Simulation summary

r2SCAN+U gives cesium iron fluoride (CsFeF₃) (space group C2/c, #15) a density of 5.00 g/cm³ and an energy above competing phases of -18 meV/atom.
r2SCAN+rVV10 predicts that the Ag₂TeS₂ (112̄) surface (space group C2/m, #12) has a surface energy of 0.29 J/m².
r2SCAN gives Co₉Ge₄B₂ (space group I4̄2m, #121) a volume of 10.7 Å³ per atom.
r2SCAN+rVV10 gives niobium boride (Nb₃B₂) (space group P4/mbm, #127) a shear modulus of 181 GPa and a Young's modulus of 437 GPa.
r2SCAN+rVV10 gives calcium erbium telluride (CaErTe₂) (space group R3̄m, #166) a volume of 29.5 Å³ per atom.
r2SCAN predicts that cadmium orthosilicate (space group Pnma, #62) has a lattice thermal conductivity in its best direction at 300 K by the Boltzmann equation in r2SCAN of 2.39 W/(m K).
r2SCAN predicts that palladium silver silicide (Pd₂AgSi₄) (space group R3̄m, #166) has a net moment of 0.00 μB per atom.
r2SCAN predicts that magnesium titanium nitride (MgTi₃N) (space group Pm3̄m, #221) has an energy of formation of -0.78 eV per atom.
r2SCAN predicts that the Tm-Cd-In compound Tm₂CdIn₅ (space group P4/mmm, #123) has a shear modulus of 36 GPa and a Young's modulus of 90 GPa.
r2SCAN+rVV10 predicts that spinel In₅AgS₈ has a shear modulus of 22 GPa and a Young's modulus of 60 GPa.
r2SCAN gives K₃CaB₂O₆ (space group C2/m, #12) an energy of formation of -2.40 eV per atom.
r2SCAN+rVV10 gives the Ga₃AsTeSe₂ (010) surface (space group Cm, #8) a surface energy of 0.53 J/m².